First-principles data

Task: estimate the r2SCAN on PBEsol geometries result for tungsten atoms randomly occupying copper lattice sites in Cu in Fm3̄m (5.8 defects per 100 lattice sites).
Answer: DOS at E_F 0.38 states/(eV atom)

Q: What does r2SCAN+rVV10 give for the ligand transfer O* + COF2 → O-COF* + F*, which hands F to a top Si atom (originally bonded to 4 O) on amorphous SiO₂ containing 1.4 free OH per nm² (1.45 nm² surface cell) (remark: not checked against measurements; one patch of a glass that a learned potential made; the site is in a strained three-membered ring; the surface is metastable, as it has a lower form)?
A: The E_ads of the reactant prior to reaction (more negative = stronger binding) is -0.39 eV and the reaction energy from the separated reactants to the product is -2.31 eV.

Task: estimate the HSE06 on r2SCAN geometries result for an O atom (neighbours Ga at 1.91 Å (which has 5 O), In at 2.19 Å (6 O), In at 2.20 Å (5 O), In at 2.23 Å (5 O); 2.5 Å from the defect) at interstitial H (charge -1; as H on metal; nearest metals In at 1.8 Å, In at 2.2 Å, Zn at 2.8 Å, In at 3.2 Å and Ga at 3.4 Å) in a-InGaZnO (In:Ga:Zn = 3:2:1) (remark: such values missed their lab check; a learned potential made the glass; usually not the lowest form at this charge).
Answer: ¹⁷O quadrupole coupling C_Q (eQV_zz/h) -1.63 MHz and η (EFG) 0.46

Task: estimate the ωB97M-V/SMD//B3LYP-D4 result for rupture of the Si-N bond of Si(OH)₃-N(SiH₃)₂ (cluster model of silicon nitride) in aqueous solution by H₂O₂ with its O-O bond kept (with 3 extra explicit water molecules and 1 M etchant, via an associative route) (remark: this method missed its lab check; ωB97M-V's Si-N barriers are far below those from measured etch rates).
Answer: gas-phase electronic contribution to ΔG‡ at 25 °C -33.7 kJ mol⁻¹, implicit solvation contribution to the free energy barrier at 25 °C 66.8 kJ mol⁻¹, zero-point component ΔE_ZPE of the Gibbs activation energy at 25 °C 7.0 kJ mol⁻¹, ΔH‡_thermal (25 °C, excl. ZPE) -6.7 kJ mol⁻¹ and activation entropy term −TΔS‡ at 25 °C 68.7 kJ mol⁻¹